Calculated properties

NbCr7 (C2/m) | HSEsol | computed VBM–CBM gap 0.00 eV
Ba2LaTaO6 (R-3), Ir substituting for Ta, 1 in 4 | SevenNet-0 (machine-learned potential) | substitution energy E_sub 7.79 eV
CrRh3 (P-6m2) | HSE03 | density of states within about 0.2 eV of the Fermi energy 0.764 states/eV per atom | Fermi velocity averaged over the Fermi surface 5.072 10⁵ m/s
SrVP2O8 (C2/m), N substituting for O (site 2 of 3), 1 in 24 | r2SCAN (remark: doubtful: the cell isn't fully relaxed) | computed widest gap in the density of states around E_F 0.719 eV | computed energy of the lowest unoccupied state relative to the highest occupied state 0.719 eV
HfTeHI (R3m), sheet, 1 layer | TASK | conduction-band effective mass 1.53 mₑ
AlGaSSe (P-3m1), nanosheet, 1L | LDA (remark: doubtful: it includes the strain energy of another functional's geometry) | formation energy per atom -0.67 eV atom⁻¹
AlGaInP3 (Cmc21), (110) slab, 7.7-Å-thick slab | r2SCAN | electron affinity χ 3.62 eV
In2Ga2S3Se (R3m) | HSE06+D3(BJ) | computed widest gap in the density of states around E_F 1.686 eV | computed energy of the lowest unoccupied state relative to the highest occupied state 1.686 eV
Ca2MgPt7P3 (I-4m2), neutral Pt vacancy (site 2 of 4), 26-atom cell, from the pure elements | PET-OMAD-S (machine-learned potential) | formation enthalpy 1.80 eV
AsS2Sb2, neutral antimony-site vacancy (VSb) (3-fold site) in a sheet, 30-atom host supercell, chemical potentials taken from the elemental phases | HSE06 (remark: doubtful: it includes the strain energy of another functional's geometry) | formation enthalpy 2.27 eV
SSe7Ta2Zr2 (P-3m1), middle dopant pair | rVV10 | density of states within about 0.4 eV of the Fermi energy 0.400 states/eV per atom
Ba3O7Sn2 (I4/mmm), hafnium incorporated on the tin sublattice (HfSn), 1-in-4 replacement | PBEsol | substitution energy E_sub -5.65 eV